{"compound": "NaLiSb2F12", "space_group": "R-3m", "system": "+1.6% biaxial strain in the (10-10) plane", "method": "DFT (PBE)", "strain energy [meV/atom]": 0.506, "mean biaxial stress (tension positive) [GPa]": 0.555}
{"compound": "Ta3Nb2VN6", "space_group": "#6", "system": "-3% biaxial strain in the (100) plane", "method": "PET-OMat-S (machine-learned potential)", "strain energy [meV/atom]": 42.36, "mean biaxial stress (tension positive) [GPa]": -22.41}
{"compound": "high-temperature tetragonal La2CuO4", "system": "-1% uniaxial strain along [001]", "method": "PET-MAD-S 1.6 (machine-learned potential)", "strain energy [meV/atom]": 0.890, "uniaxial tensile stress (negative in compression) [GPa]": -2.109}
{"compound": "GaAl2N3", "space_group": "#36", "system": "+3% shear strain between [010] and [100]", "method": "CHGNet 0.3.0 (machine-learned potential)", "strain energy [meV/atom]": 2.077, "shear stress τ [GPa]": 2.068}